At the r²SCAN level, gold diffusing by the vacancy mechanism in Al₃Ru₂ in I4/mmm (Au substituting for Al together with an Al vacancy as the initial state, whose lowest-energy solute-vacancy complex places Au on an Ru site) (remark: not checked against measurements; an upper bound; activation energies built on it missed their lab check) shows a migration barrier within the (001) plane of 1.29 eV, an upper-bound activation energy for migration in three dimensions of 2.70 eV and a highest transition-state energy among the impurity hops, referenced to the ground-state impurity–vacancy complex of 0.25 eV.

At the optB86b-vdW on r2SCAN geometries level, cadmium diffusing by the vacancy mechanism in MoN in Pnma (on the Mo site, paired with a V_Mo, axes b < c < a) (remark: not checked against measurements; the perfect host can distort, which makes this less sure; a structure wasn't relaxed in its final electronic state; activation energies built on it missed their lab check) shows a diffusion barrier along [010] of 3.29 eV, an upper estimate of the hopping barrier for two-dimensional migration within the (100) plane of 3.41 eV, an upper-bound activation energy for migration in three dimensions of 3.72 eV and a highest transition-state energy among the impurity hops, referenced to the ground-state impurity–vacancy complex of 0.36 eV.

According to PBEsol on r2SCAN geometries, osmium diffusing by the vacancy mechanism in AlTa₂C in P6₃/mmc (on the Al sublattice, in a pair with one Al vacancy) (remark: not checked against measurements; a lower resting form in this method isn't counted; activation energies built on it missed their lab check) has a migration barrier within the (001) plane of 1.10 eV and a highest transition-state energy among the impurity hops, referenced to the ground-state impurity–vacancy complex of 1.10 eV.

At the optB86b-vdW on r2SCAN geometries level, gallium diffusing interstitially in Ti₃SiC₂ in P6₃/mmc (remark: not checked against measurements) shows a migration barrier within the (001) plane of 0.25 eV, an upper-bound activation energy for migration in three dimensions of 8.47 eV and a solution energy at the highest saddle point, relative to bulk Ga of 1.51 eV.

At the PBEsol on r2SCAN geometries level, Re migration by the vacancy mechanism in NbN in P-6m2 (on Nb's site, paired with a vacancy of Nb) (remark: not checked against measurements; activation energies built on it missed their lab check) shows a diffusion barrier along [001] of 3.19 eV, an upper-bound activation energy for migration in three dimensions of 3.44 eV and a highest transition-state energy among the impurity hops, referenced to the ground-state impurity–vacancy complex of 1.48 eV.

At the r²SCAN level, diffusion of the pair of substitutional O and a vacancy on N sites along the (0001) twin boundary in WC-type TaN (remark: not checked against measurements) shows a diffusion barrier along [112̄0] of 3.79 eV, a diffusion barrier along [1̄100] of 3.79 eV, an excess migration barrier over bulk for the easiest direction of -0.28 eV and a migration barrier in the easiest direction minus the bulk's, plus the segregation energy of -2.06 eV.

At the RPBE on r2SCAN geometries level, iron diffusing interstitially in WC in P6̄m2 (remark: not checked against measurements) shows a migration barrier within the (001) plane of 2.77 eV, an upper-bound activation energy for migration in three dimensions of 4.60 eV and a solution energy at the highest saddle point, relative to bulk Fe of 8.77 eV.

At the RPBE level, in-plane diffusion of the B interstitial within the (101) twin boundary in C54 TiSi₂ (conventional cell with a the shortest and c the longest edge) (remark: not checked against measurements) shows a diffusion barrier along [010] of 1.80 eV, a diffusion barrier along [1̄01] of 1.69 eV, an excess migration barrier over bulk for the easiest direction of 0.09 eV and a migration barrier in the easiest direction minus the bulk's, plus the segregation energy of 0.27 eV.

At the PBEsol on r2SCAN geometries level, zinc diffusing by the vacancy mechanism in RuSi in Pm3̄m (on the Ru sublattice, in a pair with one Ru vacancy) (remark: not checked against measurements; an upper bound; activation energies built on it missed their lab check) shows a barrier to long-range 3D migration of 3.74 eV and a highest transition-state energy among the impurity hops, referenced to the ground-state impurity–vacancy complex of 1.13 eV.

At the PBEsol on r2SCAN geometries level, osmium diffusing interstitially in ZrB₂ in P6/mmm (remark: not checked against measurements) shows a migration barrier within the (001) plane of 3.18 eV, an upper-bound activation energy for migration in three dimensions of 3.62 eV, an energy of the true interstitial relative to the lowest-energy configuration, in which it occupies a host site of 2.64 eV and a migration barrier for purely interstitial diffusion, without occupying a host lattice site of 0.55 eV.

According to PBEsol on r2SCAN geometries, antimony diffusing by the vacancy mechanism in IrO₂ in P4₂/mnm (on the Ir sublattice, in a pair with one Ir vacancy) (remark: not checked against measurements; a structure wasn't relaxed in its final electronic state; activation energies built on it missed their lab check) has a barrier to long-range 3D migration of 4.90 eV and a highest transition-state energy among the impurity hops, referenced to the ground-state impurity–vacancy complex of 3.31 eV.

At the optB86b-vdW on r2SCAN geometries level, cobalt diffusing interstitially in Mo₃Si in Pm3̄n (remark: not checked against measurements) shows a barrier to long-range 3D migration of 0.75 eV and a solution energy at the highest saddle point, relative to bulk Co of 5.01 eV.

According to optB86b-vdW on r2SCAN geometries, zinc diffusing interstitially in Ta₂N in P3̄1m (remark: not checked against measurements) has a migration barrier within the (001) plane of 1.40 eV, a barrier to long-range 3D migration of 2.99 eV, a solution energy at the highest saddle point, relative to bulk Zn of 6.73 eV, an energy of the true interstitial relative to the lowest-energy configuration, in which it occupies a host site of 0.00 eV and a migration barrier for purely interstitial diffusion, without occupying a host lattice site of 1.40 eV.

According to RPBE on r2SCAN geometries, chromium diffusing interstitially in Ta in P4₂/mnm (remark: not checked against measurements; activation energies built on it missed their lab check) has a diffusion barrier along [001] of 1.16 eV and a barrier to long-range 3D migration of 1.29 eV.

At the r²SCAN level, niobium diffusing interstitially in MoSi₂ in I4/mmm (remark: not checked against measurements) shows a migration barrier within the (001) plane of 1.60 eV, an upper-bound activation energy for migration in three dimensions of 3.62 eV, an energy of the true interstitial relative to the lowest-energy configuration, in which it occupies a host site of 0.42 eV and a migration barrier for purely interstitial diffusion, without occupying a host lattice site of 1.18 eV.

According to PBEsol on r2SCAN geometries, Sb migration by the vacancy mechanism in OsAl in Pm-3m (on Os's site, paired with a vacancy of Os) (remark: not checked against measurements; an upper bound; activation energies built on it missed their lab check) has a barrier to long-range 3D migration of 3.23 eV and a highest transition-state energy among the impurity hops, referenced to the ground-state impurity–vacancy complex of 1.39 eV.

According to RPBE, diffusion of the pair of substitutional Cu and a vacancy on Ti sites along the Σ11 (113)[1-10] symmetric tilt grain boundary in rock-salt TiN (remark: not checked against measurements) has a diffusion barrier along [11̄0] of 1.81 eV, a diffusion barrier along [332̄] of 2.21 eV, an excess migration barrier over bulk for the easiest direction of -0.81 eV and a migration barrier in the easiest direction minus the bulk's, plus the segregation energy of -2.80 eV.

According to r²SCAN, yttrium diffusing by the vacancy mechanism in Mo in Im3̄m (on the Mo sublattice, in a pair with one Mo vacancy) (remark: not checked against measurements) has a barrier to long-range 3D migration of 1.71 eV, a highest transition-state energy among the impurity hops, referenced to the ground-state impurity–vacancy complex of 0.32 eV and a binding energy of the solute–vacancy pair (positive values mean binding) of 0.65 eV.

According to optB86b-vdW on r2SCAN geometries, osmium diffusing by the vacancy mechanism in TaSi₂ in P6₂22 (on the Ta sublattice, in a pair with one Ta vacancy) (remark: not checked against measurements; an upper bound; activation energies built on it missed their lab check) has a barrier to long-range 3D migration of 5.72 eV and a highest transition-state energy among the impurity hops, referenced to the ground-state impurity–vacancy complex of 4.48 eV.

According to RPBE on r2SCAN geometries, lithium diffusing interstitially in MoP in P6̄m2 (remark: not checked against measurements) has a diffusion barrier along [001] of 2.08 eV, an upper-bound activation energy for migration in three dimensions of 3.08 eV and a solution energy at the highest saddle point, relative to bulk Li of 3.96 eV.

At the r²SCAN level, diffusion of the pair of substitutional S and a vacancy on Al sites along the coincidence interface of Al3Sc(111) with Ti(0001) (CSL-type match of 1:4 surface cells, in-plane rotation 0°, Ti strain -1.6% and -1.6%) (remark: this method missed its lab check; an idealized interface) shows a diffusion barrier along [101̄] of 1.50 eV, a diffusion barrier along [1̄21̄] of 1.50 eV, an excess migration barrier over bulk for the easiest direction of 0.09 eV and a migration barrier in the easiest direction minus the bulk's, plus the segregation energy of -0.86 eV.

According to optB86b-vdW on r2SCAN geometries, Si migration by the vacancy mechanism in Hf in P63/mmc (on Hf's site, paired with a vacancy of Hf) (remark: not checked against measurements) has a migration barrier within the (001) plane of 1.00 eV, an upper-bound activation energy for migration in three dimensions of 1.14 eV, a highest transition-state energy among the impurity hops, referenced to the ground-state impurity–vacancy complex of 1.00 eV and a binding energy of the solute–vacancy pair (positive values mean binding) of 0.10 eV.

According to optB86b-vdW on r2SCAN geometries, rhodium diffusing by the vacancy mechanism in HfN in Fm3̄m (on the N sublattice, in a pair with one N vacancy) (remark: not checked against measurements; activation energies built on it missed their lab check) has a barrier to long-range 3D migration of 3.32 eV and a highest transition-state energy among the impurity hops, referenced to the ground-state impurity–vacancy complex of 2.54 eV.

At the RPBE on r2SCAN geometries level, platinum diffusing interstitially in WN in Pm3̄m (remark: not checked against measurements) shows a barrier to long-range 3D migration of 3.79 eV, a solution energy at the highest saddle point, relative to bulk Pt of 7.78 eV, an energy of the true interstitial relative to the lowest-energy configuration, in which it occupies a host site of 0.58 eV and a migration barrier for purely interstitial diffusion, without occupying a host lattice site of 3.21 eV.